First-principles data

crystal	space group	system	method	result
(010)-oriented orthorhombic molybdenum nickel boride surface	-	6.7-Å-thick slab	DFT (LDA)	⟨dNN⟩ 2.016 angstrom; vertical distance between the film's topmost and bottommost nuclei 5.903 angstrom; minimum distance between any two atoms 1.709 angstrom
rock-salt barium oxide	Fm-3m, #225	-	PBE+D3(BJ)	volume 21.9 Å3/atom